Computed values

Crystal, Symmetry, Case, Method, Remark, Result
hafnium zirconate, Pc, "iron substitutional on hafnium (Fe_Hf), polar orthorhombic phase, Hf and Zr in alternate (001) planes, charge 0, spin 3, about C1 symmetry, nucleus: O with 2 Zr at 2.02 to 2.15 Å and 1 Fe at 2.03 Å, 2.03 Å from the atom with the most spin", DD-PBE0 on HSE06 geometries, "a lower, rearranged state exists; the sign means little, as η is near 1", ¹⁷O nuclear quadrupole coupling e²Qq/h -2.06 MHz
rutile titanium(IV) oxide, P4₂/mnm, tungsten in an interstitial position (Wᵢ), r2SCAN with HSE06 band edges, a lower state may be missing; the guest may have taken a host atom's site; such peaks were too low in GaN, PL band maximum ħω_max for radiative capture of a VBM hole in charge state +4 1.78 eV
a shorted capacitor of tetragonal (P4mm) BaTiO3 (001) between Ir-ended IrAl(001) electrodes, -, "16 cation planes thick, ending in TiO2 below and BaO above, CsCl-type IrAl strained to fit the film, abrupt single-domain model, polarized away from the top interface, at the interface that the polarization points away from", r2SCAN+rVV10, not checked against measurements; the electrode is strained by up to 6.2%, "areal density of O(film)–Ir(electrode) contacts 6.4 per nm²; shortest O(film)–Ir(electrode) distance 2.08 Å; average O–Ir contact length (O in the film, Ir in the electrode) 2.08 Å; areal density of Ba(film)–Ir(electrode) contacts 31.8 per nm²; shortest Ba(film)–Ir(electrode) distance 2.79 Å; average Ba–Ir contact length (Ba in the film, Ir in the electrode) 3.58 Å"
"HNMe2 adsorbed on bare TiN(111), ending in Ti", -, "undissociated, 1.08 molecules/nm²", vdW-DF2, "at best metastable, as a reacted form is lower in r2SCAN+rVV10", "min. d(N–Ti), adsorbate N to surface Ti 2.38 Å"